With r2SCAN with HSE06 band edges, we obtain for substitutional Mg on the In site (MgIn) in cubic GaIn₃P₄ (space group P4̄3m) (under the most favorable growth conditions for the defect) a formation energy with Fermi level in mid gap of 0.47 eV.

Calculations on a pair made of interstitial O and substitutional Si on the Al site (Oᵢ–Si_Al) in α-alumina with HSE06 yield a transition level above valence band (+2/+1) of 0.74 eV, a transition level below conduction band (+2/+1) of 7.36 eV, a transition level above valence band (+1/-1) of 3.92 eV, a transition level below conduction band (+1/-1) of 4.18 eV, a transition level above valence band (-1/-3) of 7.34 eV and a transition level below conduction band (-1/-3) of 0.76 eV.